Simulation summary

PBE gives rhombohedral Bi2Te3 [R-3m] (with +1% equibiaxial strain applied parallel to (0001)) a calculated energy of the lowest unoccupied state relative to the highest occupied state of 0.172 eV.
r²SCAN gives Au substituting for Ag in Ag [Fm-3m] (1 in 27) a lattice constant a of 4.106 Å, an average distance from the dopant site to its 12 nearest neighbors of 2.907 Å and a volume change per atom of 0.061 %.
PBE predicts that CeB6 [Pm-3m] has a net magnetization of 0.09 μ_B/atom.
PET-OMAD-S (machine-learned potential) gives a (11-20)-oriented surface of hexagonal MgPb3 [P-6m2] (7.0 Å thick) a surface energy per unit area of 0.39 J/m².
BLYP predicts that a (110)-oriented surface of monoclinic Pb6S5Se [P2/m] (11.1 Å thick) has a calculated minimum vertical band gap of 0.902 eV.
SevenNet-0 (machine-learned potential) gives a (110)-oriented surface of monoclinic MnFeB8 [P2/m] (7.5 Å thick) a surface energy per unit area of 1.71 J/m².
vdW-DF-cx gives a nanosheet of rhombohedral InTe [R3m] (thickness 1 layer) an IP of 5.57 eV.
PBEsol gives a neutral Si vacancy in Ta3Ni2Si [Fd-3m] (24-atom cell) a mean outward NN displacement Δr around the defect of -0.040 Å and a largest displacement magnitude among host-lattice atoms of 0.057 Å.
PBEsol gives a nanosheet of SnPtSeS3 a reciprocal of the direction-averaged inverse hole effective mass of 0.462 m0 and an enthalpy of mixing from the two-dimensional end members SnPtS4 and SnPtSe4 of the same structure type of 7.526 meV/atom.
PBEsol predicts that Nb [Im-3m] has a DOS within ~0.2 eV of EF of 1.482 states/eV per atom and a Fermi velocity averaged over the Fermi surface of 5.728 10⁵ m/s.
PET-OMAD-S (machine-learned potential) predicts that monoclinic Be3Cu [C2/m] has a cell volume per atom of 8.6 Å^3/atom.
r²SCAN predicts that trigonal TaNbO3Se [P31m] has a DOS within ~0.4 eV of EF of 0.646 states/eV per atom.
PBEsol gives a nanosheet of ordered Sn0.5Ge0.5SSe a calculated max. energy gap near EF of 0.395 eV and a calculated energy of the lowest unoccupied state relative to the highest occupied state of 0.395 eV.
r²SCAN+D3(BJ) predicts that the neutral point defect Va_Pt (next to 6 Se) in trigonal ordered PtS0.5SeTe0.5 [P3m1] (24 atoms per supercell, pure elements as reference) has a defect formation enthalpy ΔHf of 3.02 eV.
rev-vdW-DF2 predicts that Sb substituting for Se in FeSe [P4/nmm] (25% Sb) (remark: doubtful: the cells may be in different spin or electronic states, so their differences needn't come from the stated change) has a DOS within ~0.4 eV of EF of 0.975 states/eV per atom, a spin polarisation of the electronic states near the Fermi level of -31.68 %, a total magnetization of the cell of 2.651 μ_B and a maximum local spin moment of 0.741 μ_B.
PBEsol predicts that InGaNSb [R3m] (remark: doubtful) has a Fermi velocity averaged over the Fermi surface of 4.103 10⁵ m/s.